Calculated properties

- tetragonal ordered Hf₀.₅Zr₀.₅O₂ in P-4m2, +2.4% biaxial strain in the (001) plane: GW (G₀W₀@LDA) theoretical direct band gap 5.677 eV
- rhombohedral AuGaSeTe in R3m, +1% biaxial strain in the (0001) plane: PBEsol near-Fermi-level density of states (DOS, window half-width ≈ 0.2 eV) 0.188 states/eV per atom, mean Fermi velocity ⟨v_F⟩ 3.815 10⁵ m/s, ΔE vs. the undeformed cell 2.073 meV/atom, ⟨σ_∥⟩ (tension positive) 1.259 GPa
- trigonal Ga₈N₅P₃ in P3m1: PET-OMat-S (machine-learned potential) Hill-averaged shear modulus G_H 63.55 GPa, E_VRH 159.8 GPa, elastic constant C11 185.5 GPa, elastic constant C12 59.83 GPa, elastic constant C13 65.13 GPa, elastic constant C33 242.8 GPa
- ZnSe (zinc selenide), -1.5% biaxial strain in the (001) plane: PBE (remark: doubtful) static dielectric constant 11; vs experiment: unstrained ZnSe (cubic, F-43m): static permittivity 9.1 (300 K)
- Tl3AsS3 in R3m, at 0.5 GPa: GLLB-SC hole effective mass (harmonic mean over directions) 0.447 m_e
- monoclinic FeNiO₂ (iron nickel oxide) in C2/m, +1% uniaxial strain along [010], other dimensions held: PBEsol net spin moment 0.0 μ_B/atom
- tetragonal La₂ScAlO₆ (lanthanum scandium aluminum oxide) in P4/mmm, at 8 GPa: r2SCAN ΔV/V -3.847 %
- AlAs (aluminum arsenide), +1.5% uniaxial strain along [111], other dimensions held: GW (G₀W₀@PBE) theoretical direct band gap 2.767 eV; vs experiment: unstrained AlAs (F-43m): smallest direct gap 3.02 eV (300 K)